First-principles data

* SrMnP2 in P4/nmm: GGA-PBEsol (remark: not the ground state) DOS near EF (about ±0.2 eV) 0.807 states/eV per atom, largest atomic spin magnetic moment 2.038 μ_B